Q: What does r²SCAN give for the (10-10) surface of Ru3Co in P63/mmc (13.7 Å film) (remark: doubtful)?
A: The net magnetization is 0.32 Bohr magnetons per atom.

Q: What does DD-RSH-CAM give for a substitutional Re impurity at the In site (Re_In) in orthorhombic LaInO3 in Pnma (25% Re) (remark: doubtful)?
A: The calculated widest DOS gap near the Fermi level E_F is 2.253 eV.

Q: What does GGA-PBEsol give for the (101) face of intermetallic Sc5Pd4Al in P4/mmm (9.7 Å film)?
A: The surface energy is 1.76 J m⁻².

Q: What does r²SCAN give for the (10-10) face of intermetallic Ba6IrPt in R-3 (11.0 Å film)?
A: The ⟨d_NN⟩ is 3.002 angstrom, the extent of the slab's atomic coordinates along the surface normal is 9.457 angstrom and the smallest interatomic separation is 2.861 angstrom.

Q: What does r²SCAN give for the (11-20) face of magnesium beryllium zinc telluride MgBeZnTe3 in P3m1 (6.4 Å film)?
A: The ionization potential (IP) is 5.70 eV.

Q: What does r²SCAN+SOC give for a substitutional Tl impurity at the Al site (Tl_Al) in calcium nickel aluminum silicide Ca2Ni3AlSi4 in P-4m2 (1 in 4)?
A: The energy of substitution is 1.76 eV.

Task: estimate the HSE result for a neutral Ni-on-Pd antisite defect (Ni_Pd) (next to 4 Fe, 3 Ni, 3 Pd and 2 Pt) in intermetallic Fe3PtPd3Ni5 in Pm (24-atom cell).
Answer: D(E) averaged from about 0.4 eV below to about 0.4 eV above E_F 0.265 states/eV per atom, spin polarisation near the Fermi level -32.20 %, M_tot per cell 33.09 μB and largest local spin magnetic moment μ_spin 3.636 μB

Q: What does SevenNet-l3i5 (machine-learned potential) give for the strontium scandium copper telluride SrScCuTe3 in Cmcm?
A: The incompressibility is 37 GPa.

Task: estimate the r²SCAN+D4 result for the (010) face of Ba2 O2 S2 Si1 in P21/m (6.1 Å film).
Answer: electron affinity (EA) 1.56 eV

Q: What does r²SCAN give for the (11-20) face of As1 Cu1 Ge1 Se1 in R3m (3.9 Å film)?
A: The calculated smallest valence-to-conduction band gap at the same k-point is 1.171 eV.

Task: estimate the GW (G0W0 from HSE06) result for a neutral vacancy on the Y sublattice (V_Y) (site 1 of 2) in yttrium indium aluminum nitride Y2InAlN4 in Pm (32-atom cell) (remark: doubtful).
Answer: calculated widest DOS gap near the Fermi level E_F 1.380 eV and calculated energy of the lowest unoccupied state relative to the highest occupied state 1.380 eV

Q: What does DD-r²SCANH give for a neutral O interstitial in BeLa3CrS7 in P63 (24-atom cell) (remark: not the ground state)?
A: The calculated widest DOS gap near the Fermi level E_F is 2.145 eV, the calculated energy of the lowest unoccupied state relative to the highest occupied state is 2.145 eV, the M_tot per cell is 6 μB and the largest local spin magnetic moment μ_spin is 3.060 μB.

Task: estimate the r²SCAN result for a substitutional Ti impurity at the Nb site (Ti_Nb) (next to 2 As and 4 P) in As2 Nb3 P2 Ta1 in P1 (1 in 9).
Answer: energy of substitution -0.03 eV

Task: estimate the HSEsol+SOC result for the (11-20) face of intermetallic LaAg2Zn in R-3m (11.4 Å film).
Answer: D(E) averaged from about 0.2 eV below to about 0.2 eV above E_F 0.667 states/eV per atom

Q: What does GGA-PBEsol give for a neutral vacancy on the Bi sublattice (V_Bi) (site 1 of 2) in Bi2 Ge1 Te1 Y4 in P2/m (32-atom cell, from the pure elements)?
A: The ΔE_f is 2.56 eV.

Q: What does HISS+SOC give for MgTaPt2 in P4/mmm?
A: The calculated band gap is 0.00 eV.

Task: estimate the r²SCAN result for a neutral P vacancy (next to 4 Ga) in Ga7AlN6P2 in P3m1 (48-atom cell, from the pure elements).
Answer: ΔE_f -0.29 eV

Q: What does optPBE-vdW give for intermetallic CaScNi2Al4 in Amm2 (remark: doubtful: it includes the strain energy of another functional's geometry)?
A: The E_f is -0.57 eV/atom.

Task: estimate the r²SCAN result for S substituting for B in W2NiB2 in Immm (1 in 14).
Answer: D(E) averaged from about 0.4 eV below to about 0.4 eV above E_F 0.318 states/eV per atom

Q: What does r²SCAN give for the (110) surface of BaAg2Sb2 in P4/nmm (4.8 Å film)?
A: The surface energy is 0.57 J m⁻².

Q: What does HSE06+D3(BJ) give for a sheet of titanium sulfide TiS2 in C2/m (2 layers) (remark: doubtful: this k-mesh is coarse for a metal)?
A: The ionization potential (IP) is 6.27 eV.

Task: estimate the r²SCAN result for a substitutional S impurity at the N site (S_N) (next to 6 Hf) in hafnium zirconium nitride Hf3ZrN4 in P-6m2 (1 in 16).
Answer: D(E) averaged from about 0.4 eV below to about 0.4 eV above E_F 0.250 states/eV per atom

Task: estimate the r²SCAN+rVV10 result for Sb substituting for Pd in PdTe2 in P-3m1 (1 in 9) (remark: doubtful).
Answer: D(E) averaged from about 0.4 eV below to about 0.4 eV above E_F 0.434 states/eV per atom

Q: What does HSE give for a neutral P-on-Sb antisite in GaAl2P2Sb in Cm (54-atom cell, from the pure elements) (remark: doubtful: it includes the strain energy of another functional's geometry)?
A: The ΔE_f is -0.76 eV.

Q: What does GW (G0W0 from r²SCAN) give for the beryllium arsenide BeAs2 in P21/c?
A: The calculated widest DOS gap near the Fermi level E_F is 1.281 eV and the calculated energy of the lowest unoccupied state relative to the highest occupied state is 1.281 eV.

Task: estimate the GGA-PBEsol result for the (100) face of yttrium osmium silicide YOs2Si2 in I4/mmm (8.2 Å film).
Answer: D(E) averaged from about 0.2 eV below to about 0.2 eV above E_F 0.817 states/eV per atom

Q: What does r²SCAN give for Ag2 Ge1 Hg1 S1 Se3 in Cm?
A: The volume per atom is 25.6 A^3/atom.

Task: estimate the rMS-RPBEl result for a substitutional Li impurity at the Pd site (Li_Pd) in pyrite-type PdN2 (1 in 16) (remark: doubtful: it includes the strain energy of another functional's geometry).
Answer: energy of substitution -1.90 eV

Task: estimate the HISS result for the indium gallium telluride In5Ga3Te8 in I4/mmm.
Answer: D(E) averaged from about 0.4 eV below to about 0.4 eV above E_F 0.344 states/eV per atom

Task: estimate the HISS result for the (100) face of yttrium scandium germanide Y2ScGe2 in P4/mbm (7.3 Å film).
Answer: electron work function 3.11 eV

Q: What does DFT-LDA give for a neutral vacancy on the Zr sublattice (V_Zr) (7-fold site) in zirconium silicide Zr5Si4 in P63/mcm (36-atom cell)?
A: The D(E) averaged from about 0.4 eV below to about 0.4 eV above E_F is 0.590 states/eV per atom.

Task: estimate the HSE result for a substitutional In impurity at the Ge site (In_Ge) (site 1 of 3) in lanthanum nickel aluminum germanide La2Ni3AlGe4 in C222 (1 in 12).
Answer: D(E) averaged from about 0.4 eV below to about 0.4 eV above E_F 0.319 states/eV per atom